DFT results

When a Si vacancy with added 3 H near the interface of nitrided SiO2 on 4H-SiC(11-20) (2.2 Å into the 4H-SiC from interface 1) is calculated with DFT-HSE06 (remark: one site in one model; one charge is only metastable; the defect moves or rebonds away from this site; includes a wider rearrangement of the stack; its depth differs with its charge; this method missed its lab check), the transition level above valence band of 4H-SiC (+3/+1) is -0.34 eV and the transition level above valence band of 4H-SiC (+2/+1) is -1.18 eV.